YAu2In(10-10) in No. 194, film 12.2 angstroms in thickness
functional: DFT-r2SCAN
work function Φ: 3.66 eV

W4Mo4Cr(010) in No. 69, film 4.7 angstroms in thickness
functional: DFT-HSE06
work function Φ: 4.09 eV